With DFT-PBE, we obtain for Ti2PbSrO6 [P4/mmm, tetragonal] (+1.5% biaxial strain parallel to (001)) a volume of 12.6 Å³ per atom.

With SevenNet-l3i5 (machine-learned potential), we obtain for Ti2WZrO8 [Pmmm, orthorhombic] a volume of 11.9 Å³ per atom.

Calculations on ReMo3S4Se4 [P3m1, trigonal] (-2.25% equibiaxial strain in (0001), other strain components zero) with r2SCAN+rVV10 yield a density of states within about 0.4 eV of the Fermi level of 0.200 states/eV per atom, a spin polarisation near the Fermi level of 41.71 % and a largest spin moment on one atom of 0.680 μB.

With rigid-ion Morse (force field), we obtain for BaSrTi2O6 (BST50) [Amm2, orthorhombic] (remark: doubtful) a volume of 12.4 Å³ per atom.